Computed values

compound; symmetry; system; method; computed band gap [eV]; experiment
KNaO; No. 65; -; evGW@r²SCAN; 2.7; -
TaSe2 (tantalum diselenide); No. 64; 2D form, 1 monolayer; HSE06+D3(BJ); 0.0; bulk TaSe2 (2H, P63/mmc): band gap 0 eV (a metal, no gap)